Simulation summary

Al2 Cu1 (space group I4/mcm, #140), W substitutional on Al, theta phase, supercell of 96 atoms when defect-free by DFT-r2SCAN (remark: not checked against measurements) → site preference energy vs. W_Cu, Al-rich limit 0.20 eV